## Mg$_3$ZnSe$_4$(100) surface (#215), top layer a half-occupied layer of Mg, then 2 Se, from the bulk band edges
HSE06 hybrid DFT results
ionisation energy: 6.4 eV